First-principles data

BH<sub>2</sub>OC(CH<sub>3</sub>)(CHC(CH<sub>3</sub>)(O))* → acac* + BH<sub>2</sub>* on Ru(0001), acac: acetylacetonate
functional: r2SCAN+rVV10//rev-vdW-DF2
remark: the same calculation in rev-vdW-DF2 missed its lab check
E<sub>a</sub> from the adsorbed reactant: 1.10 eV
E<sub>TS</sub> − E(gas-phase reactant): -2.19 eV

surface reaction BH<sub>2</sub>N(CH<sub>3</sub>)<sub>2</sub>_ads → N(CH<sub>3</sub>)<sub>2</sub>_ads + BH<sub>2</sub>_ads over Mo(321)
functional: RPBE//rev-vdW-DF2
E<sub>a</sub> from the adsorbed reactant: 0.83 eV
E<sub>TS</sub> − E(gas-phase reactant): -0.50 eV